{"formula": "SrTeS3", "sg": "P21/m", "xc": "HSE06", "calculated VBM–CBM gap [eV]": 0.97}
{"formula": "BaZnVF7", "sg": "P21/c", "xc": "HSE06", "calculated VBM–CBM gap [eV]": 3.61}
{"formula": "gamma-lithium beryllium silicate", "xc": "r2SCAN", "mean Li Bader volume [Å^3]": 3.0, "mean Be Bader volume [Å^3]": 1.4, "mean Si Bader volume [Å^3]": 2.8, "mean O Bader volume [Å^3]": 15.5}
{"formula": "Ba₂AuIn₅", "sg": "Cmcm, orthorhombic", "xc": "r2SCAN", "dNN(Au–In) [Å]": 2.76, "shortest In–In bond length [Å]": 2.96, "dNN(Ba–In) [Å]": 3.54}
{"formula": "LaY₂Sn", "sg": "P4/mmm, tetragonal", "xc": "r2SCAN", "absolute value of the spin moment μS at the La site (SOC included) [μ_B]": 0.28, "absolute value of the spin moment μS at the Y site (SOC included) [μ_B]": 0.36, "total spin moment (SOC included) [μB per formula unit]": 1.57}
{"formula": "FrCuH₄", "sg": "C2/m, monoclinic", "xc": "r2SCAN", "convex hull distance ΔE_hull [meV per atom]": 12, "calculated density [g cm⁻³]": 4.17, "formation energy per atom including spin-orbit coupling [eV per atom]": -0.057}
{"formula": "TlWSbO₆", "sg": "Ima2, orthorhombic", "xc": "r2SCAN shifted to the HSE06 gap", "refractive index for 589 nm light polarised parallel to the a-axis": 2.17, "n (E ∥ b, λ = 589 nm)": 2.17, "refractive index along the c axis at 589 nm": 2.15}
{"formula": "Gd₄TiO₄Se₄", "sg": "C2/m, monoclinic", "case": "155Gd Mössbauer spectrum", "xc": "r2SCAN", "average isomer shift relative to the SmPd₃ source [mm/s]": 0.54}
{"formula": "Zr₄AgAu₃", "sg": "P4mm, tetragonal", "xc": "r2SCAN", "unscreened Drude plasma energy [eV]": 3.99, "minimum Drude plasma frequency over polarization directions [eV]": 3.67, "first (lowest) plasmon energy [eV]": 13.32, "solar absorptance of an opaque sample [%]": 45, "visible light transmittance of a 10 nm film [%]": 17, "width of the energy range where the principal components of Re ε differ in sign [eV]": 0.00}
{"formula": "TaZn", "sg": "Cmme", "xc": "r2SCAN", "real part of the dielectric function at 633 nm": -0.30, "dielectric loss factor ε″ at 633 nm wavelength": 23}
{"formula": "Zr₂TiNi₄As₄", "sg": "Pm, monoclinic", "xc": "r2SCAN", "dNN(Ni–As) [Å]": 2.35, "dNN(Zr–As) [Å]": 2.60, "dNN(Ti–As) [Å]": 2.66}
{"formula": "Tl₂Ag₂ZrS₄", "sg": "C2/m, monoclinic", "xc": "r2SCAN shifted to the HSE06 gap", "n (E ∥ b, λ = 589 nm)": 3.29, "principal refractive index at 589 nm (axis nearly normal to the ab plane)": 3.36, "589 nm refractive index along an indicatrix axis inclined at 9° to a": 3.74}
{"formula": "CaYPtSi₃", "sg": "Imm2, orthorhombic", "xc": "r2SCAN", "density of states at the Fermi level [per eV per atom]": 0.50}
{"formula": "YMgRh", "sg": "P-62m", "xc": "r2SCAN", "reflection dip wavelength λ_dip [nm]": 580, "reflectivity at the bottom of the spectral dip [%]": 53}
{"formula": "Pu(BH4)2", "sg": "R-3m", "xc": "r2SCAN", "magnetic moment per atom [μB/atom]": 0.55}
{"formula": "Cr3SCl7", "sg": "P3m1", "xc": "HSE06", "magnitude of the largest Cr magnetic moment within atomic spheres [μ_B]": 2.81, "magnitude of the largest S magnetic moment within atomic spheres [μ_B]": 0.18}